1. GeTiO3, sheet: PBEsol lattice parameter a 4.982 angstrom, average nearest-neighbor distance ⟨d_NN⟩ 1.919 angstrom, thickness d from the bottommost to the topmost atom 4.059 angstrom, mean separation ⟨d⟩ between germanium and its 3 closest neighbors 1.959 angstrom
2. Hf4TiN5 (space group I4/mmm, #139), niobium atom occupying a hafnium lattice site (site 2 of 2), 1/20 substitution: PET-OMat-S (machine-learned potential) substitutional energy 1.47 eV